Calculated properties

[r2SCAN ΔSCF on r2SCAN+rVV10 geometries] hydroxylated m-HfO2(-111) surface with terminal OH, bridging OH and H2O coverages of 2.3, 2.3 and 2.3 nm⁻², C atom (in C5HF6O2; bonded to 3 F and C; one of 2 alike) of reacted hexafluoroacetylacetone (enol) (split into C5HF6O2 (on Hf) and H (on O)), surface coverage 0.76 nm⁻² (remark: its lab check passed, but had no case like this; other products may be lower): core-level C 1s binding energy (from the vacuum level of the adsorbate-free surface, calibrated to one measured line) = 297.37 eV
[HSE06 ΔSCF on r2SCAN+rVV10 geometries] amorphous Al2O3 with 7.2 OH per nm², C atom (bonded to 2 H, N and C) of intact adsorbed (3-aminopropyl)triethoxysilane, coverage 0.45 per nm² (remark: its lab check passed, but had no case like this; one small patch, and a learned potential made the glass; the surface is metastable, as it has a lower form): core-level C 1s binding energy (from the vacuum level of the adsorbate-free surface, calibrated to one measured line) = 291.30 eV
[r2SCAN] manganese at the Σ9 (221)[1-10] symmetric tilt grain boundary in bcc molybdenum, segregation site: most compressed Mo, boundary area per solute atom = 0.89 nm² (remark: this method missed its lab check): segregation energy from a substitutional site in bulk Mo (negative if bound) = -0.90 eV
[r2SCAN] ZrO2, tetragonal, S.G. P42/nmc, cation sites 12.5% La and 6.25% W, 0 GPa, Zr26La4W2O64 quasirandom supercell, single configuration (remark: not checked against measurements; the tetragonal cell is distorted, and is tetragonal only on average; the cell is held, and may deform if free): mean optical permittivity = 4.99
[ωB97M-V/SMD//B3LYP-D4] HF attack on an Al(NH2)2(NH3)-NHAl(NH2)2(NH3) cluster representing AlN with Al–N bond rupture in aqueous medium, 3 additional explicit waters, etchant concentration 1 mol/L, via initial coordination of the entering group to the metal (remark: this method missed its lab check; the metal has fewer neighbors than in many solids, so may react far more easily than its film; the metal may hold too few waters; ωB97M-V's barriers on metals are below measured ones; forms with a further bridge, which can be much lower, were left out): gas-phase electronic part of the Gibbs energy barrier at 25 °C = 72.9 kJ/mol, continuum solvation part of the Gibbs energy barrier at 25 °C = -28.1 kJ/mol, zero-point part of the Gibbs energy barrier at 25 °C = -1.6 kJ/mol, thermal enthalpy part of the Gibbs energy barrier at 25 °C = -1.7 kJ/mol, entropic (-TΔS) part of the Gibbs energy barrier at 25 °C = 4.2 kJ/mol
[r2SCAN] Mn at the (114)[1-10] Σ9 STGB of fcc Rh, solute coverage 0.82 atoms/nm² (remark: this method missed its lab check): segregation energy from its most stable site in bulk Rh (negative if bound) (most stable site) = -0.34 eV
[r2SCAN] niobium disilicide [P6222, #180], C40 phase, pure shear stress on the (11-20) plane in the [0001] direction (remark: past the first instability in r2SCAN): stiffness of the softest long-wavelength acoustic wave (at 21% shear strain) = -5.2 GPa
[r2SCAN] a-InZnO (In:Zn = 1:2), O atom (bonded to 1 In and 3 Zn; 3.83 Å from the defect) at an O vacancy holding one H (charge +1; as H on metal; the missing O was bonded to 4 Zn; nearest metals Zn at 1.8 Å, Zn at 1.8 Å, Zn at 2.0 Å, Zn at 2.4 Å and Zn at 3.1 Å) (remark: not checked against measurements; a learned potential made the glass; without the cell's charged background, about 0.2 eV higher per unit of positive charge; with the core hole its sign may differ): initial-state O 1s binding-energy shift (relative to its element's mean in the defect-free film) = 0.16 eV, initial-state O 1s binding-energy shift (relative to the same atom without the defect) = 0.28 eV
[RPBE//rev-vdW-DF2] Si3H8(ads) → SiH3SiH2SiH2(ads) + H(ads) on acac-precovered (1.9 nm⁻²) Ni/Si-terminated NiSi(111), 1.54 nm² cell, acac: acetylacetonate (remark: an adsorbed state may be short-lived; the reactant is unbound in this method, so this means little): activation barrier from the adsorbed reactant = 0.31 eV
[r2SCAN] a-GaZnO (Ga:Zn = 1:5), H atom (neighbours Zn at 1.66 Å (which has 3 O), Zn at 1.67 Å (3 O); nearest O at 2.71 and 2.74 Å) at an O vacancy holding one H (charge +1; as H on metal; the missing O was bonded to 4 Zn; nearest metals Zn at 1.9 Å, Zn at 2.0 Å, Zn at 2.0 Å, Zn at 2.4 Å and Zn at 3.1 Å) (remark: such values missed their lab check, which had only other elements; a learned potential made the glass): quadrupole coupling C_Q of ²H = 0.057 MHz, field-gradient asymmetry η = 0.55
[r2SCAN on HSE06 geometries] monoclinic zirconium(IV) oxide [P21/c, #14], chlorine-oxygen pair (Cl_O–O_i), charge -2, spin 1/2, on the O site with 3 Zr at a mean 2.09 Å, about C1 symmetry, nucleus: Zr with 7 O at 2.06 to 2.28 Å, 3.15 Å from the atom with the most spin (remark: not checked against measurements): quadrupole coupling eQVzz/h of ⁹¹Zr = -11.6 MHz
[r2SCAN with a full core hole] amorphous In-Ga-Zn-O (In:Ga:Zn = 1:4:1), O atom (neighbours Ga at 1.80 Å (which has 4 O), Ga at 1.86 Å (4 O), In at 2.50 Å (6 O)), pristine structure from quench run 1, 1 eV line broadening, absolute energy scale set by the measured peak of ZnO (remark: such values missed their lab check; a learned potential made the glass): onset of the O K-edge absorption (where the cross-section reaches 0.25 Mb) = 532.09 eV, centroid of the O K-edge absorption (over 528 to 548 eV) = 538.27 eV, peak energy of the O K-edge absorption (1st of 4 peaks) = 533.9 eV, peak energy of the O K-edge absorption (2nd of 4 peaks) = 537.0 eV, peak energy of the O K-edge absorption (3rd of 4 peaks) = 542.2 eV, peak energy of the O K-edge absorption (4th of 4 peaks) = 546.1 eV
[HISS] C interstitial near the amorphous HfO2/amorphous InGaZn4O7 interface, 1.1 Å into the amorphous InGaZn4O7 from interface 2, bonded to 3 O at charge +4, bonded to 1 In + 2 O at charge 0 (remark: one site in one model; shallow levels aren't counted; its depth differs with its charge): stable charge across the gap of amorphous InGaZn4O7 = 4 e
[RPBE on r2SCAN+rVV10 geometries] lone Cr adatom on a suspended 1H-MoS2 sheet, one layer thick, strained 2% in biaxial tension, with two nearest S vacancies on opposite surfaces (remark: the same calculation in r2SCAN+rVV10 missed its lab check): binding energy (at its deepest site, against the free atom, positive if bound) = 2.24 eV, energy relative to an adatom on the pristine sheet (at its deepest site) = -1.39 eV
[r2SCAN] wurtzite aluminium nitride, phosphorus in an interstitial position, defect charge of +5 (remark: its structure depends on the supercell's size): on-site force constant of P (softest direction) = 38.6 eV/Å², on-site force constant of P (intermediate direction) = 41.3 eV/Å², on-site force constant of P (stiffest direction) = 52.6 eV/Å²
[DD-r2SCAN + one-dimensional multiphonon theory with HSE06 coupling] rutile titanium(IV) oxide [P42/mnm, #136], gold incorporated on the titanium sublattice, m = 1 μB (q = 0) and 0 μB (q = -1), metastable geometry for q = 0 and -1 (remark: one charge is never the lowest (negative U); depends on the cell's size; a lower state was found; such values missed their lab check badly, and real capture can be far faster): direct multiphonon capture cross-section at 300 K (electron capture at charge 0) = 1.4e-18 cm²